| formula | theory | remark | thermochemical threshold energy at 0 K [eV] |
|---|---|---|---|
| dissociative electron attachment to gas-phase TaOI<sub>2</sub> yielding TaOI⁻ + I | B2GP-PLYP-D3(BJ)//ωB97X-D3(BJ) | not checked against measurements; includes a large, rough spin-orbit shift | 2.05 |